First-principles data

Calculations on As replacing the dangling-bond Ge (backed by two Ge and one O) near GeO2 on Ge(001) (0.8 Å into the Ge from interface 1) with HSE06 (remark: one site in one model; shallow levels aren't counted) yield a stable defect charge state q from VBM to CBM of Ge of 0.00 e.
With HSE06, we obtain for Ge dangling bond back-bonded to three Ge atoms, plus added SH, near the Al2O3/Ge(001) interface (0.5 Å into the Ge from interface 2, the lower (001) face of Ge against Al2O3) (remark: one site in one model; shallow levels aren't counted; a lower structure may be missing) a stable defect charge state q from VBM to CBM of Ge of 0.00 e.
With HISS, we obtain for a dangling bond on a Ge atom back-bonded to three Ge atoms, with Cl added, near the interface between HfO2 and Ge(001) (0.4 Å into the Ge from interface 1, the upper (001) face of Ge against HfO2) (remark: one site in one model; shallow levels aren't counted; a lower structure may be missing) a stable defect charge state q from VBM to CBM of Ge of 0.00 e.